Calculated properties

GGA-PBE predicts that ordered GeZr0.5Ti0.5O3 (Amm2) has a lowest optical phonon frequency at Γ (imaginary shown as negative) of -194.3 cm-1, an average high-frequency dielectric constant of 5.852 and a mean long-wavelength refractive index of 2.419.
GGA-PBEsol gives ordered MgTe0.5S0.5 (P-4m2) a lowest optical phonon frequency at Γ (imaginary shown as negative) of 83.89 cm-1.
PET-OMat-S (machine-learned potential) predicts that Fe2RuLaO6 (R3) has a lowest optical phonon frequency at Γ (imaginary shown as negative) of 84.27 cm-1.
LDA gives ordered HgSe0.4Te0.6 (I-4m2) a lowest optical phonon frequency at Γ (imaginary shown as negative) of 16.16 cm-1.
GGA-PBEsol gives GaAl2AsSb2 (Imm2) (at 3 GPa) a lowest optical phonon frequency at Γ (imaginary shown as negative) of 54.34 cm-1.
GGA-PBEsol predicts that HfZrN2F2 (P-4m2) (+1% uniaxial strain along [110]) has a lowest optical phonon frequency at Γ (imaginary shown as negative) of 102.7 cm-1 and an average high-frequency dielectric constant of 6.450.
LDA gives InN (F-43m) (-3% biaxial strain in the (001) plane, other dimensions held) a lowest optical phonon frequency at Γ (imaginary shown as negative) of 506.1 cm-1.
r²SCAN gives Fe3Al (Fm-3m) (at 5 GPa) (remark: doubtful) a lowest optical phonon frequency at Γ (imaginary shown as negative) of 195.0 cm-1.
PET-OMAD-S (machine-learned potential) predicts that Ga3P2As (P3m1) has a lowest optical phonon frequency at Γ (imaginary shown as negative) of 59.22 cm-1.
PET-OMat-S+D3(BJ) (machine-learned potential) predicts that ZnKP (P6_3/mmc) ((0001) biaxial strain, ε∥ = +2%, ε⊥ = 0) has a lowest optical phonon frequency at Γ (imaginary shown as negative) of 58.43 cm-1.
PET-MAD-S 1.6 (machine-learned potential) gives Ag2MgGeTe4 (I-4) a lowest optical phonon frequency at Γ (imaginary shown as negative) of 28.09 cm-1.
MEAM (force field) predicts that B2 PdCu (Pm-3m) (-2% equibiaxial strain in (001)) has a lowest optical phonon frequency at Γ (imaginary shown as negative) of 170.7 cm-1.